First-principles data

## reaction Ni(CO)4* → Ni(CO)3* + CO* on Al/Ni-terminated NiAl(110) precovered with 2.1 C2H5 per nm², supercell area of 0.94 nm²
rev-vdW-DF2 results
remark: this method missed its lab check on clean surfaces' barriers; no saddle was found on the path
maximum energy along the proposed reaction path, relative to the gas-phase reactant: -1.63 eV

## I-transfer step from adsorbed SiH3I to the Mo(321) surface, SiH3I* → SiH3* + I*
optB88-vdW//rev-vdW-DF2 results
remark: the same calculation in rev-vdW-DF2 missed its lab check; it probably has a faster way to split; no saddle, as the path falls straight to the products; a reactant or product has no intact minimum
maximum energy along the proposed reaction path, relative to the gas-phase reactant: -2.11 eV

## SiH3OC(CF3)(CHC(CF3)(O))* → SiH2OC(CF3)(CHC(CF3)(O))* + H* on Rh(111)
rev-vdW-DF2 results
remark: this method missed its lab check; it probably has a faster way to split; no saddle was found on the path; a reactant or product has no intact minimum; further bonds break past the saddle
maximum energy along the proposed reaction path, relative to the gas-phase reactant: -0.34 eV

## reaction RuO4* → RuO3* + O* on Al-terminated RuAl(100) precovered with 2.8 CH3CH(CH2)CH3 per nm², supercell area of 1.07 nm²
optB88-vdW//rev-vdW-DF2 results
remark: the same calculation in rev-vdW-DF2 missed its lab check on clean surfaces' barriers; the barrier may be too high, as the path starts above the reactants' lowest state; no saddle, and the path may rise further
maximum energy along the proposed reaction path, relative to the gas-phase reactant: -7.05 eV

## chlorine transfer to the surface (MoO2Cl2* → MoO2Cl* + Cl*) on tetragonal MoSi2(112) with Si termination and an initial Cl adatom density of 8.1 nm⁻², supercell area of 1.24 nm²
rev-vdW-DF2 results
remark: this method missed its lab check on clean surfaces' barriers; the layer has a lower arrangement that the search missed; the surface itself rearranges; the layer rearranges into a higher form than its reference, and a lower one may exist; may include a further rebuilding of the surface; no saddle was found on the path
maximum energy along the proposed reaction path, relative to the gas-phase reactant: -0.60 eV
change in peak energy of the proposed reaction pathway from the clean surface, both referenced to the gas phase: 2.18 eV

## Si2H6(a) → 2 SiH3(a) over the Co/Si-terminated CoSi2(110) facet
optB88-vdW//rev-vdW-DF2 results
remark: the same calculation in rev-vdW-DF2 missed its lab check; it probably has a faster way to split; no saddle was found on the path; a reactant or product has no intact minimum
maximum energy along the proposed reaction path, relative to the gas-phase reactant: -0.35 eV

## Cl2* ⟶ 2 Cl* on NiSi2(111) with Si termination
r2SCAN+rVV10//rev-vdW-DF2 results
remark: the same calculation in rev-vdW-DF2 missed its lab check; no saddle, as the path falls straight to the products; a reactant or product has no intact minimum
maximum energy along the proposed reaction path, relative to the gas-phase reactant: -0.70 eV

## reaction AlH3(N(CH3)3)* → AlH2(N(CH3)3)* + H* on Ir(111) precovered with 11.6 Al per nm², supercell area of 1.03 nm²
rev-vdW-DF2 results
remark: this method missed its lab check on clean surfaces' barriers; the surface itself rearranges; the search may have missed a lower arrangement of the layer; no saddle, as the path falls straight to the products
maximum energy along the proposed reaction path, relative to the gas-phase reactant: -1.38 eV

## reaction AlH3(N(CH3)3)* → AlH3* + N(CH3)3* on Al-terminated θ-CuAl2(001) precovered with 8.2 Cl per nm², supercell area of 1.46 nm²
RPBE//rev-vdW-DF2 results
remark: the surface itself rearranges; any barrier to entering the layer is left out; no saddle, and the path may rise further
maximum energy along the proposed reaction path, relative to the gas-phase reactant: 0.18 eV

## reaction I2* → 2 I* on N-terminated ε-TaN(10-11)
rev-vdW-DF2 results
remark: this method missed its lab check; no saddle, as the path falls straight to the products; a reactant or product has no intact minimum
maximum energy along the proposed reaction path, relative to the gas-phase reactant: -2.60 eV

## decomposition of chemisorbed or physisorbed AlH(CH3)F to surface-bound Al(CH3)F and H on Al/Ir-terminated IrAl(110)
RPBE//rev-vdW-DF2 results
remark: no saddle was found on the path
maximum energy along the proposed reaction path, relative to the gas-phase reactant: -2.29 eV

## Al(CH3)Cl2* → AlCl2* + CH3* on Ru(0001)
optB88-vdW//rev-vdW-DF2 results
remark: the same calculation in rev-vdW-DF2 missed its lab check; no saddle, as the path falls straight to the products
maximum energy along the proposed reaction path, relative to the gas-phase reactant: -2.08 eV

## reaction SiI3N(C(CH3)(NCH3))(CH3)* → SiI2N(C(CH3)(NCH3))(CH3)* + I* on Sc/Si-terminated ScSi(010) (axes c < a < b)
optB88-vdW//rev-vdW-DF2 results
remark: the same calculation in rev-vdW-DF2 missed its lab check; it probably has a faster way to split; no saddle, as the path falls straight to the products; a reactant or product has no intact minimum; further bonds break past the saddle
maximum energy along the proposed reaction path, relative to the gas-phase reactant: -2.44 eV

## Br-transfer step from adsorbed SiBr4 to the W(110) surface, SiBr4* → SiBr3* + Br*
r2SCAN+rVV10//rev-vdW-DF2 results
remark: the same calculation in rev-vdW-DF2 missed its lab check; it probably has a faster way to split; no saddle, as the path falls straight to the products; a reactant or product has no intact minimum; further bonds break past the saddle
maximum energy along the proposed reaction path, relative to the gas-phase reactant: -3.93 eV

## decomposition of chemisorbed or physisorbed Si3H8 to surface-bound SiH3SiH2SiH2 and H on Co/Si-terminated CoSi(100)
RPBE//rev-vdW-DF2 results
remark: it probably has a faster way to split; no saddle was found on the path
maximum energy along the proposed reaction path, relative to the gas-phase reactant: -1.89 eV

## SiBrI3* dissociation to SiI3* + Br* over Si-terminated TiSi(210) (lattice constants b < c < a)
optB88-vdW//rev-vdW-DF2 results
remark: the same calculation in rev-vdW-DF2 missed its lab check; it probably has a faster way to split; no saddle was found on the path
maximum energy along the proposed reaction path, relative to the gas-phase reactant: -2.30 eV

## elementary step *Si2H6 → *SiH3SiH2 + *H on Si-terminated C54-TiSi2(111) in the presence of 4.4 preadsorbed CH3CH(CH3)O per nm², supercell area of 1.36 nm²
r2SCAN+rVV10//rev-vdW-DF2 results
remark: the same calculation in rev-vdW-DF2 missed its lab check on clean surfaces' barriers; the layer has a lower arrangement that the search missed; the surface itself rearranges; counts from the reactant's rearranged layer; the top may be too high, as its layer is in a higher form than the reactant's; the search may have missed a lower arrangement of the layer; the barrier may be far too high, as the top wasn't joined to the reactant; no saddle, as the path falls straight to the products; further bonds break past the saddle
maximum energy along the proposed reaction path, relative to the gas-phase reactant: 0.60 eV

## Al(CH3)Cl2* → AlCl2* + CH3* on Ni(111)
r2SCAN+rVV10//rev-vdW-DF2 results
remark: the same calculation in rev-vdW-DF2 missed its lab check; no saddle, as the path falls straight to the products
maximum energy along the proposed reaction path, relative to the gas-phase reactant: -1.95 eV